DFT-r2SCAN run on amorphous In-Ga-Zn oxide (In:Ga:Zn = 2:1:1), O atom (bonded to 2 In, 1 Ga and 1 Zn; 2.91 Å from the defect) at an O vacancy with one H 2.2 Å away (charge -1; as H on metal; the missing O was bonded to 1 In and 2 Ga; the metals nearest to the vacant site are Ga at 1.0 Å, Ga at 1.8 Å, In at 2.7 Å, In at 3.0 Å and Zn at 3.4 Å) (remark: such values missed their lab check; a learned potential made the glass; metals trap two of the electrons, and in HSE06 such forms are almost never as stable as charge +1; the sign means little, as η is near 1) finished: ¹⁷O quadrupole coupling constant (C_Q) = -1.69 MHz, asymmetry η_Q of the quadrupole coupling tensor = 0.93
HSE06 ΔSCF on r2SCAN+rVV10 geometries run on hydroxylated rutile SnO2(110), with 4.7 terminal OH and 4.7 bridging OH per nm², surface O atom (bonded to Sn, and to Ti of the adsorbate; level with the adsorbate-free surface's top heavy atom) beside the adsorbed product of the step O-H* + TiCl4 → O-TiCl3* + HCl, coverage 0.78 per nm² (remark: its lab check passed, but had no case like this; the product may have lower forms) finished: binding energy E_b of the oxygen 1s level with respect to the vacuum level of the surface without adsorbates (calibrated to one measured line) = 535.67 eV, E_B(O 1s) − E_B(substrate O 1s) = -0.37 eV
r2SCAN+rVV10 run on hydroxylated α-Al₂O₃(0001) surface with 15.3 bridging OH groups per nm², band of the bend of OH bonded to two Al (mixed with the bend of OH bonded to two Al and Hf; the highest in wavenumber of 3 such; one mode per cell) at the reacting site before the step O-H* + (O)2HfCl2* → (O)3HfCl* + HCl (earlier: HfCl4 binds at O-H and loses Cl as HCl, then the grafted group loses Cl as HCl to another O-H), 1.4 nm² cell (remark: such values missed their lab check in r2SCAN+rVV10) finished: ν̃_harm = 1054 cm-1, harmonic vibrational frequency upon H-to-D isotopic substitution = 792 cm-1
DFT-r2SCAN run on amorphous In-Ga oxide (In:Ga = 1:5), Ga atom (neighbours O at 1.85, 1.85 and 1.85 Å; nearest metal Ga at 2.78 Å; 1.99 Å from the defect) with the most spin in its sphere at an O vacancy (charge +1; the missing O was bonded to 3 Ga; nearest metals Ga at 1.9 Å, Ga at 2.0 Å, Ga at 2.4 Å, Ga at 2.9 Å and In at 3.7 Å) (remark: not checked against measurements; a learned potential made the glass; this method's Ga and In couplings were 30 to 70% too small in two measured radicals; the isotropic part lacks core polarization; this form is never the stable one in HSE06) finished: Ga-69 isotropic HFCC = 1299 MHz, principal value of A(⁶⁹Ga) with the smallest magnitude = 1242 MHz, principal ⁶⁹Ga HFCC (middle in magnitude) = 1246 MHz, principal value of A(⁶⁹Ga) with the largest magnitude = 1409 MHz
DFT-PBEsol run on adsorbed Nb cluster of size n = 5 on Ti(0001), lowest form found, unreacted with the surface (remark: the same calculation in r2SCAN+rVV10 missed its lab check; the program warned about an electronic state; the slab's magnetism may be an artefact) finished: cluster binding energy per atom vs. separated adatoms on the surface (positive = bound) = 0.91 eV, energy required to detach a single atom from the cluster onto the bare surface as an isolated adatom = 1.09 eV, energy per metal atom referenced to the bulk phase of the metal = 0.68 eV, average energy per atom needed to remove all atoms of the cluster from the surface to vacuum as free atoms = 7.03 eV, splitting energy into 3-atom + 2-atom adsorbed clusters = 1.03 eV
PBEsol on rescaled r2SCAN geometries run on HfSi2 (space group Cmcm), free-standing 1.18 nm thick (110) film, 20 atomic layers, both faces Si-terminated and cut 0.38 Å above the next Si layer, 300 K, current along [001] (remark: not checked against measurements) finished: ballistic conductance divided by width (G_b/W) = 4.52 G₀/nm, ballistic conductance normalised to cross-sectional area = 0.298 ×10¹⁵ S/m², ballistic conductance per unit area normalised by its bulk value = 0.706, bulk-normalized conductivity (CRTA, same τ as bulk) = 0.380
DD-PBE0 run on interstitial O in amorphous In-Zn-O with an In/Zn atomic ratio of 5/1, at a site where it rests at charge 0 as a peroxide ion, with O bonded to Zn at 1.98 Å, Zn at 2.05 Å, In at 2.22 Å, and O bonded to Zn at 2.01 Å, In at 2.42 Å, In at 2.44 Å, Fermi level at the conduction band minimum, against ½O2 (remark: a learned potential made the glass; not checked against measurements, and a related check on crystals missed; one site in one model; includes a lasting rearrangement of the glass) finished: formation energy in charge state -2 = -0.86 eV
DFT-r2SCAN run on amorphous In-Zn oxide (In:Zn = 1:3), H atom (neighbours Zn at 1.56 Å (which has 3 O); nearest O at 2.61 and 2.67 Å) at interstitial H (charge -1; as H on metal; nearest metals Zn at 1.6 Å, Zn at 2.4 Å, Zn at 2.4 Å, Zn at 2.7 Å and Zn at 3.2 Å) (remark: such values missed their lab check, which had only other elements; a learned potential made the glass; usually not the lowest form at this charge; includes a lasting rearrangement of the glass) finished: ²H NMR quadrupolar coupling parameter C_Q = 0.071 MHz, asymmetry η_Q of the quadrupole coupling tensor = 0.05
DFT-r2SCAN run on a-InGaZnO (In:Ga:Zn = 10:1:1), O atom (bonded to 3 In at 2.07 to 2.15 Å), defect-free, quenched sample 7 (remark: such values missed their lab check; a learned potential made the glass) finished: ¹⁷O quadrupole coupling constant (C_Q) = 5.58 MHz, asymmetry η_Q of the quadrupole coupling tensor = 0.48
PBEsol ΔSCF on r2SCAN+rVV10 geometries run on bare θ-TaN(0001), ending in Ta, surface Ta atom (bonded to H and 3 N, and to O and C of the adsorbate; level with the adsorbate-free surface's top heavy atom) beside reacted acetic acid (split into C2H3O (on Ta), O (on Ta) and H (on Ta)), coverage 1.12 per nm² (remark: its lab check passed, but had no case like this; the surface is metastable, as it has a lower form; its calibration, in a metal, may not carry over; other products may be lower) finished: Ta 4f7/2 BE (vs. E_F, one-point calibration to experiment) = 22.97 eV
G0W0@ωB97X-D3(BJ)//ωB97X-D3(BJ) run on gaseous Ga(NHMe)3, name: tris(methylamido)gallium finished: binding energy of occupied level 1, counted from the highest, with levels of like energy grouped = 8.4 eV
PBE0-D3(BJ)/SMD//B3LYP-D4 with 12 explicit outer waters run on aqueous protolytic equilibrium [Sc(C₂HO₄)(H₂O)₅]²⁺ ⇄ [Sc(C₂O₄)(H₂O)₅]⁺ + H⁺, ligand, in any protonation state: oxalate (remark: the same calculation in ωB97M-V/SMD missed its lab check; the method's mean absolute error on like measurements is 2.2 log units) finished: pK_a at 25 °C = -4.5
HSE06 on r2SCAN geometries run on amorphous In-Ga-Zn oxide (In:Ga:Zn = 4:1:1), In atom (bonded to 6 O; 3.84 Å from the defect) at an O vacancy (charge +2; the missing O was bonded to 2 In and 1 Ga; nearest metals In at 2.3 Å, Ga at 2.6 Å, In at 2.8 Å, Zn at 3.0 Å and In at 3.8 Å) (remark: such values missed their lab check, which had only other elements; a learned potential made the glass; the sign means little, as η is near 1) finished: C_Q(¹¹⁵In) = -144 MHz
collision-limit rate theory on PW6B95-D3(BJ)//ωB97X-D3(BJ) run on gas-phase ligand-exchange reaction ScH₂Cl + BH₃ → ScH₃ + BH₂Cl (remark: not checked against measurements; no saddle was found, and the real rate may be far lower; the pair may be trapped as a complex) finished: log10 of the upper-bound bimolecular rate constant in cm³/(molecule·s) at 100 °C (high-pressure limit) = -27.8, log10 of the upper-bound bimolecular rate constant in cm³/(molecule·s) at 200 °C (high-pressure limit) = -23.9, log10 of the upper-bound bimolecular rate constant in cm³/(molecule·s) at 300 °C (high-pressure limit) = -21.3, log10 of the upper-bound bimolecular rate constant in cm³/(molecule·s) at 400 °C (high-pressure limit) = -19.5
rev-vdW-DF2//r2SCAN+rVV10 run on α-cristobalite SiO2(101) with 4.9 single silanols per nm², reaction O-Si(NCO)3* + NH3 → O-Si(NCO)2(NH2)* + HNCO (co-reactant's ligand exchange; following O-H* + Si(NCO)4 → O-Si(NCO)3* + HNCO; the grafted Si is bonded to one O of the surface), 1.63 nm² cell (remark: not checked against measurements; other bonds change too; the reference surface relaxed to a lower form) finished: energy of reaction ΔE_r (reactants and products both separated) = 0.32 eV, E(adsorbed products before desorption) − E(separated reactants) = -0.30 eV, ΔE for desorption of the volatile product = 0.62 eV
HSE06 on r2SCAN geometries run on amorphous oxide of In and Ga in the atomic ratio 1:2, O atom (bonded to 2 In and 2 Ga; 3.25 Å from the defect) at interstitial H (charge -1; as a hydroxyl; nearest metals In at 2.5 Å, In at 2.5 Å, In at 2.5 Å, Ga at 2.9 Å and Ga at 3.1 Å) (remark: such values missed their lab check; a learned potential made the glass; metals trap two of the electrons, and in HSE06 such forms are almost never as stable as charge +1; includes a lasting rearrangement of the glass) finished: ¹⁷O quadrupole coupling constant (C_Q) = 2.90 MHz
TASK on r2SCAN geometries run on Be-doped InAlP₂ (P-4m2, 6.25% of In sites substituted, 6.8×10²⁰ cm⁻³), ordered alloy, periodic array of neutral dopants, at the undoped r2SCAN lattice, no spin-orbit coupling (remark: the same calculation in HSE06 missed its lab check) finished: m*_opt along c (rigid-band model of the undoped host at the same hole density) = 0.723 m_e, Drude optical mass transverse to c for the rigid valence bands of the undoped host with the same number of holes = 0.613 m_e
RPBE//r2SCAN+rVV10 run on GaN(0001) with 3 F per 4 outermost Ga atoms, ligand transfer F* + SiHCl(CH3)2 → Cl* + SiHF(CH3)2, which hands Cl to a top Ga atom (originally bonded to 3 N and 3 F), 1.40 nm² cell (remark: r2SCAN+rVV10 missed its lab check on barriers; a barrierless path may exist; a higher saddle may lie on the way; a more strongly bound state lies off this path; other bonds change too; the polar slab has an unscreened field) finished: overall barrier height with desorption, max(E_j − E_i) for state j after state i = 0.90 eV
TASK on r2SCAN geometries run on wurtzite CdS (P63mc) with Br on 2.78% of the S sites (5.5×10²⁰ cm⁻³), periodic array of neutral dopants, at the undoped r2SCAN+rVV10 lattice, no spin-orbit coupling (remark: the same calculation in HSE06 missed its lab check) finished: computed shift in bandgap energy from the undoped to the doped crystal (host-like band edges) = -0.054 eV
HSE06-D3(BJ)//r2SCAN+rVV10 run on Si(100)-2×1 slab with the dangling bond of every dimer atom saturated by one H, reaction Si-H* + LaCp3 → Si-La(C5H5)2* + CpH (ligand exchange on a hydrogen-ended surface), 1.18 nm² cell (remark: its k-points omit Γ, so the gap may be too wide) finished: computed E_LUMO − E_HOMO of the thin slab before the step (surface states counted) = 2.12 eV, E_HOMO (slab, vs. vacuum, before reaction) = -5.50 eV, pre-reaction slab LUMO (vs. vacuum) = -3.38 eV, computed HOMO–LUMO gap of the thin slab at the TS (including surface states) = 2.10 eV, computed HOMO–LUMO gap of the thin slab after reaction (including surface states, any gaseous by-product removed) = 2.10 eV, highest occupied level of the slab relative to the vacuum level after the reaction and removal of any gaseous product = -4.81 eV
PBEsol on HSE06 geometries run on HfZrO₄ (space group Pc, no. 7), C_{O}-Sr_{Hf} complex, polar orthorhombic phase, Hf and Zr in alternate (001) planes, charge -1, spin 1/2, on the O site with 2 Hf and 1 Zr at a mean 2.11 Å, about C1 symmetry finished: total spin population on the C atoms = 0.64 electrons, total spin population on the Hf atoms = 0.05 electrons, total spin population on the O atoms = 0.27 electrons, total spin population on the Sr atoms = 0.01 electrons, total spin population on the Zr atoms = 0.03 electrons
harmonic transition-state theory on optB88-vdW//rev-vdW-DF2 run on elementary step MoO₂Br₂* → MoO₂Br* + Br* on CO-covered Mo(321) with 7.2 preadsorbed CO per nm², 1.11 nm² cell (remark: the same calculation in rev-vdW-DF2 missed its lab check on clean surfaces' barriers; the saddle has no imaginary mode on a rigid slab; the layer rearranges into a higher form than its reference, and a lower one may exist; may be too fast, as any rise to the separated fragments isn't counted) finished: base-10 logarithm of the reaction probability per incident gas molecule at 300 °C, if not blocked by the layer = 0.0
PBEsol + Kubo-Greenwood run on Ir (space group Fm-3m), randomly placed Ga atoms on Ir sites, 2.9 per 100 lattice sites, atoms at rest, averaged over directions finished: electrical resistivity in the T → 0 limit = 11.5 μΩ-cm, ratio of residual resistivity ρ_0 to defect content = 4.0 μΩ cm per % of sites
LDA on r2SCAN+rVV10 geometries run on short-circuited capacitor of tetragonal P4mm PbZr₀.₅Ti₀.₅O₃(001) with Rh-terminated RhAl(001) electrodes, 16 cation planes thick, ending in (Zr,Ti)O2 below and PbO above, ordered alloy, CsCl-type RhAl strained to fit the film, abrupt single-domain model, at the bottom electrode (remark: the same calculation in r2SCAN+rVV10 missed its lab check; the electrode is strained by up to 5.2%; a band edge is near the Fermi level in r2SCAN+rVV10, so carriers may spill into the film; includes any change in the interface's bonding) finished: change in electron Schottky barrier height on polarization reversal (P away from minus toward the electrode) = 1.38 eV
DFT-PBEsol run on single W adatom on the Ru(0001) surface whose outermost layer is one-quarter Ag (remark: the same calculation in r2SCAN+rVV10 missed its lab check on metal adatoms; the added element's arrangement is assumed) finished: E_ad, free-atom reference (negative for exothermic adsorption) = -7.989 eV
DFT-r2SCAN run on a-InGaZnO (In:Ga:Zn = 1:1:2), O atom (bonded to 1 Ga and 2 Zn; to 1 In, 1 Ga and 2 Zn without the defect; 2.75 Å from the defect) at an O vacancy (charge +2; the missing O was bonded to 1 In and 2 Zn; nearest metals Zn at 2.0 Å, Zn at 2.4 Å, In at 2.7 Å, Ga at 3.1 Å and Ga at 3.5 Å) (remark: such values missed their lab check; a learned potential made the glass) finished: ¹⁷O quadrupole coupling constant (C_Q) = 3.17 MHz, asymmetry η_Q of the quadrupole coupling tensor = 0.69
DFT-r2SCAN run on cubic Y₂O₃ (space group Ia3̄, no. 206), Sb_{Y}, on the Y site with 6 O neighbours at a mean 2.28 Å, net spin 1 μB at charge -3 and 0 μB at charge -4 (remark: it has rearranged away from the named sites; one charge is never the lowest (negative U); the same atoms are lower as another defect; such barriers missed their lab check, and real ones can be far lower) finished: classical activation energy for electron capture at charge -3, from the CC diagram = 0.11 eV, Marcus barrier for conduction-band electron capture by the -3 charge state = 0.11 eV
transition-state theory on ωB97M-V//r2SCAN+rVV10 run on hydroxylated monoclinic HfO2(-111), with 2.3 terminal OH and 2.3 bridging OH per nm², reaction O-H* + Ga(NMe2)3 → O-Ga(NMe2)2* + HNMe2 (first ligand exchange), 1.31 nm² cell (remark: r2SCAN+rVV10 missed its lab check on barriers; the reference surface relaxed to a lower form; the surface rearranged as it relaxed) finished: log10 of the surface reaction rate constant in s⁻¹, starting from the adsorbed state, at 100 °C = 6.1, log10 of the surface reaction rate constant in s⁻¹, starting from the adsorbed state, at 200 °C = 7.7, log10 of the surface reaction rate constant in s⁻¹, starting from the adsorbed state, at 300 °C = 8.7, log10 of the surface reaction rate constant in s⁻¹, starting from the adsorbed state, at 400 °C = 9.4
PBE0-D3(BJ)//ωB97X-D3(BJ) run on gas-phase ligand-exchange reaction MoO(CH₃)Cl₃ + Al(CH₃)₃ → MoO(CH₃)₂Cl₂ + Al(CH₃)₂Cl (remark: not checked against measurements) finished: ΔH_rxn at 298 K = -69.3 kJ mol⁻¹
DFT-r2SCAN run on IrO₂ (space group P4₂/mnm, no. 136), Bi_{O} finished: net Bader charge of bismuth = 1.41 e, magnetic moment on the Bi atom = 0 Bohr magnetons, V_rel = 17.3 Å3, d_min(Bi-O) = 2.39 Å, d_min(Bi-Ir) = 2.49 Å
r2SCAN+rVV10 run on fluorine-doped silicate glass (SiOF) with 7 at% F (Si₃₆F₈O₆₈ supercell), reaction Si-F + H2S → Si-SH + HF of one molecule with one Si-F bond, at one 1.58 Å bond picked for a low transition state, with the attacked Si bonded to 1 F and 3 O, and the leaving F to 1 Si (remark: the glass is a bond-switching model) finished: ZPE(pre-reaction complex) − ZPE(free molecule) − ZPE(empty glass) = 0.04 eV, ZPE of the transition state minus that of the free gas and the empty glass = -0.01 eV, zero-point energy correction to the energy of reaction (from the gas-phase molecule and the empty glass, with the by-product released as free gas) = 0.03 eV
r2SCAN+rVV10 with HSE06 band edges + a polaron self-interaction correction run on cubic CdTe, Sb_{Cd} (remark: such peaks were too low in GaN) finished: photoluminescence peak energy for radiative recombination of a valence-band hole with the defect in charge state 0 = 0.67 eV